GaMn, (101) slab, about 9 Å thick ({111} on the underlying cubic axes), with Al for the outermost Ga by GGA-PBEsol -> net magnetic moment 1.36 μB per atom
ordered Sc0.75In0.25N (space group P21/m, no. 11), (010) face, 4.9 Å film by PET-OMat-S (machine-learned potential) -> surface energy 2.41 J/m²